DFT results

We ran vdW-DF on Li2BiNbO6 (R-3) (remark: without LO-TO splitting) and found that its highest zone-center phonon is 670 cm⁻¹.